DFT results

crystal, symmetry, functional, remark, energy of mixing from VMoS2Te2 and VMoS2Se2 in the R3m structure [meV/atom]
V2Mo2S4TeSe3, Pm, r2SCAN+D3(BJ), doubtful: it includes the strain energy of another functional's geometry, 3.434